DFT results

orthorhombic Cd2 Hg2 Mg1 S5 (Imm2, no. 44) was studied in LAK (remark: doubtful: it includes the strain energy of another functional's geometry), where its formation energy from the elements equals -0.73 eV per atom.
tetragonal Nb1 Pd2 (I4/mmm, no. 139) was studied in PET-OMAD-S (machine-learned potential), where its formation energy from the elements equals -0.41 eV per atom.